First-principles data

When PbSc2SnO6 [R3] is calculated with LDA (remark: doubtful: it includes the strain energy of another functional's geometry), the formation enthalpy is -2.8 eV/atom.

We ran HSE06 on the (0 1 0) In2AlPSb2 surface [Cm] (6.6 Å film) and found that its electron affinity χ is 4.5 eV.

When P substituting for C (site 2 of 2) in Ge5C3 [Pmm2] (16.7% P) is calculated with r2SCAN, the average DOS within approximately ±0.4 eV of the Fermi level is 0.148 states/eV per atom.

When NbSi3C4 [R3m] is calculated with PBEsol (remark: doubtful: the average over energy may be far from the value at the Fermi level itself, and can even change the other way), the average DOS within approximately ±0.4 eV of the Fermi level is 0.290 states/eV per atom.